| compound | symmetry | functional | compression modulus [GPa] |
|---|---|---|---|
| tetragonal MgPt4In | I4/mmm | PBEsol | 194 |
| monoclinic Fe(NO3)2 | C2/c | r²SCAN+U+rVV10 | 39 |